Simulation summary

1. amorphous HfO₂ with 6.7 F atoms/nm², Zr atom (bonded to 4 Cl, and to 2 F of the surface) of intact adsorbed ZrCl4, adsorbed at an areal density of 0.84/nm²: r2SCAN ΔSCF on r2SCAN+rVV10 geometries (remark: its lab check passed, but had no case like this; one small patch, and a learned potential made the glass; the surface is metastable, as it has a lower form; its calibration, in a metal, may not carry over; a bond of the surface opens; less sure for a transition metal in a compound) Zr 3d5/2 binding energy (referenced to the vacuum level of the adsorbate-free surface, calibrated to one measured line) 188.88 eV
2. β-Si3N4(0001) with 6.0 F and 6.0 NH per nm², Zr atom (bonded to 4 Cl, and to F of the surface) of intact adsorbed ZrCl4, coverage 0.67 per nm²: r2SCAN ΔSCF on r2SCAN+rVV10 geometries (remark: its lab check passed, but had no case like this; its calibration, in a metal, may not carry over; less sure, as electrons probably drifted into a level that the hole pulls down; less sure for a transition metal in a compound) Zr 3d5/2 binding energy (referenced to the vacuum level of the adsorbate-free surface, calibrated to one measured line) 188.24 eV
3. pristine p(2×2)-reconstructed Ge(100) with buckled dimers, Zr atom (bonded to 4 Cl, and to Ge of the surface) of intact adsorbed ZrCl4, adsorbed at an areal density of 0.78/nm²: HSE06 ΔSCF on r2SCAN+rVV10 geometries (remark: its lab check passed, but had no case like this; its calibration, in a metal, may not carry over; less sure, as electrons probably drifted into a level that the hole pulls down; less sure for a transition metal in a compound) Zr 3d5/2 binding energy (referenced to the vacuum level of the adsorbate-free surface, calibrated to one measured line) 186.14 eV